{"formula": "tetragonal MgHf₂Zr", "sg": "P4mm", "case": "indium substitutional on magnesium, substituted fraction x = 1/9", "xc": "r2SCAN", "N(E) within ~0.4 eV of E_F [states/eV per atom]": 0.863}
{"formula": "rock-salt PbTe", "sg": "Fm-3m", "case": "Sn substituting for Te, 1 in 16", "xc": "HSE06", "M_tot per cell [μB]": 2, "largest on-site spin moment [μB]": 0.437}
{"formula": "rhombohedral ScIr₂Ga₄", "sg": "R3̄m", "xc": "LDA", "N(E) within ~0.2 eV of E_F [states/eV per atom]": 0.474}
{"formula": "Sc3In2Al3N8", "sg": "P3m1", "case": "neutral In vacancy (site 1 of 2), 48-atom cell", "xc": "PBEsol", "remark": "doubtful: the moment doesn't fit the electron count, so bands are partly filled on this k-mesh", "M_tot per cell [μB]": 2.816, "largest on-site spin moment [μB]": 0.635}
{"formula": "monoclinic Ca₃Y₃As₂PS₃", "sg": "Cm", "xc": "PBEsol", "remark": "doubtful: the gap is so narrow that the bands may be inverted", "hole effective mass (harmonic mean over directions) [m_0]": 0.364}
{"formula": "Hf2V3Mo2", "sg": "C2/m", "xc": "r2SCAN", "unit-cell parameter a [Å]": 7.728, "lattice parameter b [Å]": 4.466, "lattice parameter c [Å]": 7.020, "ρ [g/cm^3]": 10.34, "⟨d_NN⟩ [Å]": 2.661, "mean nearest-neighbour (NN) distance of hafnium for a coordination number of 14 [Å]": 2.946}
{"formula": "(112̄0)-oriented hexagonal MnIr₃ surface", "sg": "P6̄m2", "case": "thickness t = 5.4 Å", "xc": "PBEsol+DMFT", "maximum long-time d-shell magnetic moment in the paramagnetic phase [μB]": 3.569, "largest instantaneous d-shell magnetic moment [μB]": 3.733}
{"formula": "K2MnI5", "sg": "I4mm", "case": "(100) surface, 4.2 Å film", "xc": "r2SCAN+rVV10", "E_surf [J/m²]": 0.2}